Calculated properties

Mg3Rh2Ag2 [Cmmm] by r²SCAN -> unscreened free-carrier plasma energy ħω_p 5.56 eV, lowest of the three principal unscreened plasma energies 5.50 eV, quasi-static Q_LSPR (−ε1/ε2) at 633 nm 0.74, αs (opaque sample) 31 %, daylight transmission at 10 nm thickness 33 %, hyperbolic window width 0.00 eV
MnGeO2 [P2_1] by r2SCAN+U+rVV10 shifted to the HSE06 gap -> refractive index along the c axis at 589 nm 2.31, refractive index n along [010] at λ = 589 nm 2.40, real part of the refractive index for E ∥ a at 589 nm 2.99
C12H10Cl2CsN2O4 [P-1] by r2SCAN+rVV10 -> minimum oxygen–hydrogen bond distance d_min 0.97 Å, minimum carbon–hydrogen bond distance d_min 1.09 Å, minimum carbon–nitrogen bond distance d_min 1.16 Å, minimum carbon–oxygen bond distance d_min 1.22 Å, NN C–C separation 1.37 Å, minimum carbon–chlorine bond distance d_min 1.71 Å
NaTlBe2F6 [C2/c] by r²SCAN -> energy separation between the two highest valence bands 0.00 eV